Compound & Space group & Case & Functional & Theoretical E$_g$ [eV] \\
\hline
ordered In$_{0.875}$Ga$_{0.125}$Te$_{0.375}$Se$_{0.625}$ & P3m1, No. 156 & at 3 GPa & r²SCAN+rVV10 & 0.4 \\
ordered AlP$_{0.25}$As$_{0.25}$Sb$_{0.5}$ & Cm, No. 8 & -1.5% axial strain in the [001] direction & RS-DDH & 1.4 \\
ordered Ga$_{0.125}$Al$_{0.875}$P$_{0.25}$As$_{0.75}$ & Pm, No. 6 & (100) biaxial strain, ε = +1% & M06-2X & 4.1 \\
C7H9N & C2/c & at 6 GPa & MS0 & 3.4 \\